At the DFT-r2SCAN level, a two-dimensional crystal of In6Ga2Se6TeS shows a mixing energy relative to isostructural In3GaSe3S and In3GaSe3Te sheets of -1.289 meV atom⁻¹.